Simulation summary

monoclinic HfO₂(-111) fluorinated to 18.3 F atoms/nm², surface Hf atom (bonded to 5 F and 2 O, and to Cl of the adsorbate; 1.1 Å below the adsorbate-free surface's top heavy atom) beside intact adsorbed AlCl3, adsorbate coverage of 0.76 per nm² / r2SCAN+rVV10 (remark: the surface is metastable, as it has a lower form; a bond of the surface opens) / d_min(Hf–F): 2.02 Å / longest Hf-F bond distance: 2.25 Å / bond length d(Hf-O): 2.27 Å / bond length between surface Hf and adsorbate Cl: 2.59 Å